At the r2SCAN+rVV10 level, a shorted capacitor of polar (Pca21) Hf0.5Zr0.5O2 (001) on Ti-ended TiN(111) and under Al(111) (8 cation planes thick, ordered alloy, rock-salt TiN and fcc Al strained to fit the film, abrupt single-domain model, polarization counted from cubic fluorite, polarized away from the top interface, at the interface that the polarization points toward) (remark: not checked against measurements; the top electrode is strained by up to 6.9%; an electrode reconstructed; the film became distorted at an interface; the film reconstructed here) shows an areal density of contacts from the film's Zr to the electrode's Ti of 12.6 per nm², a shortest length of contacts from the film's Zr to the electrode's Ti of 2.88 Å and a mean length of contacts from the film's Zr to the electrode's Ti of 3.31 Å.